Computed values

According to HSE12s, CuAgRuCo in Pmm2, No. 25 (remark: doubtful: it relaxed to a cell whose proportions differ from the given one's by over 8%) has a calculated energy gap of 0.00 eV.
At the PBEsol+DMFT level, CoRuCu16 in C2/m shows a calculated energy gap of 0.00 eV.
At the HSE06 hybrid DFT level, Zr3Ba4S10 in I4/mmm, No. 139 shows a calculated energy gap of 1.18 eV.
According to optB88-vdW, FeSn4 in P4/mcc has a calculated energy gap of 0.00 eV.